DFT results

According to r2SCAN with HSE06 band edges, the Ni interstitial (Ni_i) in tetragonal HfO2 [No. 137] (remark: a lower state may be missing; such peaks were too low in GaN) has a free-to-bound emission peak (radiative hole capture, initial q = +1) of 2.15 eV. At the r2SCAN+rVV10 with HSE06 band edges level, a F-for-Se substitution (F_Se) in triclinic Ge4Se3S [No. 2] (ordered compound, not a random alloy, Wyckoff site 2i, 3 × Ge at d_avg = 2.57 Å) (remark: such peaks were too low in GaN; this method missed its lab check on levels) shows a free-to-bound emission peak (radiative electron capture, initial q = 0) of 0.57 eV. According to r2SCAN with HSE06 band edges, a Pb-for-Ga substitution (Pb_Ga) in CuAu-ordered AlGaAs2 [No. 115] (ordered alloy) (remark: such peaks were too low in GaN; this method missed its lab check on levels) has a free-to-bound emission peak (radiative hole capture, initial q = 0) of 1.08 eV. According to r2SCAN with HSE06 band edges, Br on N's site in α-Si3N4 [P31c] (on the 6c site with 3 Si neighbours at a mean 1.73 Å) (remark: such peaks were too low in GaN) has a free-to-bound emission peak (radiative hole capture, initial q = -1) of 2.62 eV.